Calculated properties

(CH3)2NNH2(ad) → CH3N(CH2)NH2(ad) + H(ad) on Cp/Mo(110) (Cp precoverage 2.3 × 10¹⁴ cm⁻²), A = 1.75 nm² by RPBE//rev-vdW-DF2 (remark: the reactant is unbound in this method, so this means little) => activation barrier from the adsorbed reactant 0.69 eV
decomposition of surface-bound IrH(PF3)4 to surface-bound Ir(PF3)4 and H on Ir(111) with 5.6 coadsorbed CO per nm², A = 1.61 nm² by optB88-vdW//rev-vdW-DF2 (remark: the same calculation in rev-vdW-DF2 missed its lab check on clean surfaces' barriers; an adsorbed state may be short-lived; the barrier may be too high, as the path starts above the reactants' lowest state) => activation barrier from the adsorbed reactant 1.21 eV
reaction Ru(cymene)(chd)* → Ru(cyclo[C(CH(CH3)2)CHCHC(CH2)CHCH])(chd)* + H* on Ru(0001) precovered with 7.5 O per nm², 1.59 nm² cell, chd: 1,3-cyclohexadiene, cymene: p-cymene by rev-vdW-DF2 (remark: this method missed its lab check on clean surfaces' barriers; includes a transfer of charge that depends on the cell, and is probably overstated) => activation barrier from the adsorbed reactant 0.61 eV
the reaction Rh(hfac)(CO)2* → Rh(hfac)(CO)* + CO* on Rh(211) precovered with 10.1 H per nm², 1.78 nm² cell, hfac: hexafluoroacetylacetonate by rev-vdW-DF2 (remark: this method missed its lab check on clean surfaces' barriers) => activation barrier from the adsorbed reactant 0.06 eV, energy of the transition state relative to the gas-phase reactant -2.89 eV